[PBE+SOC] MgCdSe2 [P3m1]: hole eff. mass (directional harmonic avg.) = 0.350 m_e
[MACE-MPA-0 (machine-learned potential)] InOH [Fddd]: volume per atom = 12.5 Å³ per atom